thermal ALD of Ru on Ru(0001) from Ru(C6H6)(tmm), then H2O, doses: 10 Pa for 2 s then 100 Pa for 10 s, with 5 s purges, tmm: trimethylenemethane by a mean-field microkinetic model on optB88-vdW//rev-vdW-DF2 (worse than guessing on published processes) (remark: this model missed its lab check; the model has no sink for the precursor's carbon, so any that stays limits growth; no sign that the precursor is stable) → highest temperature of the ALD window, scanned from 50 to 400 °C 400 °C
(EtCp)Rh(COD)/NH<sub>3</sub>/H<sub>2</sub> thermal ALD process for Rh on Rh(111), doses: 10 Pa for 2 s then 100 Pa for 10 s then 100 Pa for 10 s, with 5 s purges, cod: 1,5-cyclooctadiene by a mean-field microkinetic model on r2SCAN+rVV10//rev-vdW-DF2 (worse than guessing on published processes) (remark: this model missed its lab check; the model has no sink for the precursor's carbon, so any that stays limits growth; no sign that the precursor is stable; the slab's lower magnetic state isn't used) → highest temperature of the ALD window, scanned from 50 to 400 °C 400 °C
thermal ALD of Ni2Si on Ni-terminated δ-Ni2Si(100) (axes b < a < c) from Ni(dmap)2, then Si2Cl6, then H2, doses: 10 Pa for 2 s then 100 Pa for 10 s then 100 Pa for 10 s, with 5 s purges, dmap: 1-dimethylamino-2-propoxide by a mean-field microkinetic model on optB88-vdW//rev-vdW-DF2 (worse than guessing on published processes) (remark: this model missed its lab check; growth from the precursor alone may be false; the model has no sink for the precursor's carbon, so any that stays limits growth; no sign that the precursor is stable; some by-products' volatility is assumed) → highest temperature of the ALD window, scanned from 50 to 400 °C 400 °C
thermal ALD of Ir on Ir(111) from IrCp(CO)2, then O2, then NH3, doses: 10 Pa for 2 s then 100 Pa for 10 s then 100 Pa for 10 s, with 5 s purges by a mean-field microkinetic model on rev-vdW-DF2 (worse than guessing on published processes) (remark: this model missed its lab check; the precursor already loosens a ligand as it lands; the model has no sink for the precursor's carbon, so any that stays limits growth; no sign that the precursor is stable; rests on which adsorbates are assumed to crowd each other; the precursor may go on decomposing, so the real window may end far lower; the film may be impure; near this end, the outcome rests on a by-product's vapour pressure, which is very unsure; near this end, etching may be this functional's error) → highest temperature of the ALD window, scanned from 50 to 400 °C 375 °C
thermal ALD of RhSi on Si-terminated MnP-type RhSi(011) (axes b < a < c) from [RhCl(CO)2]2, then SiH4, then H2, doses: 10 Pa for 2 s then 100 Pa for 10 s then 100 Pa for 10 s, with 5 s purges by a mean-field microkinetic model on r2SCAN+rVV10//rev-vdW-DF2 (worse than guessing on published processes) (remark: this model missed its lab check; growth from the precursor alone may be false; the model has no sink for the precursor's carbon, so any that stays limits growth; no sign that the precursor is stable; some by-products' volatility is assumed; saturation is unsure, as dense layers rebuild the surface; a dose's limit may be the assumed depth at some temperatures) → highest temperature of the ALD window, scanned from 50 to 400 °C 400 °C
thermal atomic layer deposition of molybdenum on the Mo(110) surface using CpMo(CO)2(η³-C3H5) followed by O<sub>2</sub> and then H<sub>2</sub>, doses: 10 Pa for 2 s then 100 Pa for 10 s then 100 Pa for 10 s, with 5 s purges by a mean-field microkinetic model on r2SCAN+rVV10//rev-vdW-DF2 (worse than guessing on published processes) (remark: this model missed its lab check; the precursor already loosens a ligand as it lands; the model has no sink for the precursor's carbon, so any that stays limits growth; no sign that the precursor is stable; saturation is unsure, as dense layers rebuild the surface) → highest temperature of the ALD window, scanned from 50 to 400 °C 400 °C
CoSi<sub>2</sub> thermal ALD (Co(Me-amd)2/purge/Si<sub>3</sub>H<sub>8</sub>/purge) on the Si-terminated (111) surface of CoSi<sub>2</sub>, doses: 10 Pa for 2 s then 100 Pa for 10 s, with 5 s purges, Me-amd: N,N'-dimethylacetamidinate by a mean-field microkinetic model on optB88-vdW//rev-vdW-DF2 (worse than guessing on published processes) (remark: this model missed its lab check; growth from the precursor alone may be false; the precursor already loosens a ligand as it lands; the model has no sink for the precursor's carbon, so any that stays limits growth; no sign that the precursor is stable; a dose's limit may be the assumed depth at some temperatures) → highest temperature of the ALD window, scanned from 50 to 400 °C 325 °C
thermal ALD of NiSi2 on Si-terminated NiSi2(111) from NiCl2, then SiH3Cl, doses: 10 Pa for 2 s then 100 Pa for 10 s, with 5 s purges by a mean-field microkinetic model on rev-vdW-DF2 (worse than guessing on published processes) (remark: this model missed its lab check; growth from the precursor alone may be false; some by-products' volatility is assumed; saturation is unsure, as dense layers rebuild the surface; rests on which adsorbates are assumed to crowd each other; the precursor would condense; the film may be impure; a dose's limit may be the assumed depth at some temperatures) → highest temperature of the ALD window, scanned from 50 to 400 °C 325 °C
thermal atomic layer deposition of WSi<sub>2</sub> from WCl<sub>5</sub> followed by SiH<sub>3</sub>N(CH<sub>3</sub>)<sub>2</sub> on the Si-terminated (112) surface of tetragonal WSi<sub>2</sub>, doses: 10 Pa for 2 s then 100 Pa for 10 s, with 5 s purges by a mean-field microkinetic model on optB88-vdW//rev-vdW-DF2 (worse than guessing on published processes) (remark: this model missed its lab check; some by-products' volatility is assumed; saturation is unsure, as dense layers rebuild the surface; a dose's limit may be the assumed depth at some temperatures) → highest temperature of the ALD window, scanned from 50 to 400 °C 350 °C
thermal ALD of RuSi on Ru/Si-terminated CsCl-type RuSi(110) from RuCp2, then SiCl4, then H2, doses: 10 Pa for 2 s then 100 Pa for 10 s then 100 Pa for 10 s, with 5 s purges by a mean-field microkinetic model on r2SCAN+rVV10//rev-vdW-DF2 (worse than guessing on published processes) (remark: this model missed its lab check; growth from the precursor alone may be false; the model has no sink for the precursor's carbon, so any that stays limits growth; no sign that the precursor is stable) → highest temperature of the ALD window, scanned from 50 to 400 °C 400 °C
Al<sub>3</sub>Ta deposition by thermal ALD with successive exposures of aluminum-terminated Al<sub>3</sub>Ta(110) to Ta(CH<sub>3</sub>)<sub>3</sub>Cl<sub>2</sub>, Al(N(CH<sub>3</sub>)<sub>2</sub>)3 and H<sub>2</sub>, doses: 10 Pa for 2 s then 100 Pa for 10 s then 100 Pa for 10 s, with 5 s purges by a mean-field microkinetic model on optB88-vdW//rev-vdW-DF2 (worse than guessing on published processes) (remark: this model missed its lab check; growth from the precursor alone may be false; the model has no sink for the precursor's carbon, so any that stays limits growth; no sign that the precursor is stable; saturation is unsure, as dense layers rebuild the surface; a dose's limit may be the assumed depth at some temperatures) → highest temperature of the ALD window, scanned from 50 to 400 °C 400 °C